crystal & space group & functional & energy per atom referenced to the P21/c structure [meV atom⁻¹] \\
\hline
cubic hafnia & Fm$\bar{3}$m, cubic & DFT (PBEsol) & 69.46 \\